We ran DFT-r2SCAN on Mg$_2$PbH$_6$ (P4/mmm, tetragonal) and found that its formation energy is 0.04 eV per atom.